Q: What does B3LYP-D4/C-PCM with 12 explicit outer waters give for aqueous [Co(SO4)(H2O)5]⁺ (octahedral, singlet, ligand bound by 1 sulfuryl O; ligand, in any protonation state: sulfate)?
A: The mean bond length from Co to the ligand's sulfuryl O is 1.910 Å, the mean Co–O(aqua) distance is 1.921 Å, the number of hydrogen bonds donated to outer-sphere water molecules is 8 and the number of hydrogen bonds accepted from outer-sphere water molecules is 5.